Calculated properties

When Sr6Te2S3Se in C2 is calculated with DFT (r2SCAN) (remark: doubtful), the average electron effective mass is 0.40 m₀.

We ran BEEF-vdW on AgCdAsS4 in I-4 and found that its average electron effective mass is 0.25 m₀.

When hexagonal Sr2Zn2Sb2O in P63/mmc is calculated with AM05, the average electron effective mass is 0.23 m₀.

We ran MS-B86bl on Cu3VO3Te in R3m (remark: doubtful) and found that its average electron effective mass is 2.54 m₀.

We ran TASK on tetragonal NaIn3As2Te2 in P-4m2 and found that its average electron effective mass is 0.14 m₀.

When orthorhombic Cd4S3Te in Pmn21 is calculated with TM, the average electron effective mass is 0.12 m₀.

We ran AM05 on rhombohedral RbKBaSnI6 in R3 and found that its average electron effective mass is 0.75 m₀.

When ScAgO2 in P63/mmc (-0.5% biaxial strain in the (0001) plane) is calculated with vdW-DF-cx, the average electron effective mass is 0.56 m₀.

When cubic BSbO4 in F-43m is calculated with DFT (PBEsol), the average electron effective mass is 0.50 m₀.

We ran DFT (PBEsol) on InGa5P6 in P31m and found that its average electron effective mass is 0.16 m₀.

We ran r²SCAN+D3(BJ) on tetragonal Sr4OSe3 in P4/mmm and found that its average electron effective mass is 0.44 m₀.

When Cd2Be2STe3 in P3m1 is calculated with vdW-DF3-opt1, the average electron effective mass is 0.16 m₀.

When trigonal YTlGeBr6 in P312 is calculated with r²SCAN+SOC (remark: doubtful), the average electron effective mass is 1.24 m₀.

We ran DFT (r2SCAN) on orthorhombic Cs2Rb6Te3Se in Fmm2 and found that its average electron effective mass is 0.33 m₀.

When trigonal CsLiGeF6 in P312 is calculated with r²SCAN+rVV10, the average electron effective mass is 0.61 m₀.

When tetragonal Cd2SiTe4 in I-42m is calculated with DFT (r2SCAN), the average electron effective mass is 0.19 m₀.